Simulation summary

At the r2SCAN level, Sb3Se3O in P63/m (on the lattice of Bi3Se3O) shows a mean distance to the nearest neighbour of 2.389 Å and a mean distance from the Sb site to its first shell of neighbours of 2.127 Å.

At the SCAN level, RePt5 in P-62m shows a density of states within about 0.2 eV of the Fermi level of 1.151 states/eV per atom.

At the PBEsol level, Sc2CoSnGe in C2/m shows an energy of formation of -0.70 eV per atom.

At the PET-MAD-S 1.6 (machine-learned potential) level, ordered Al0.8Ga0.2Sb in I-4 (remark: without LO-TO splitting) shows a top optical phonon of 307 cm⁻¹.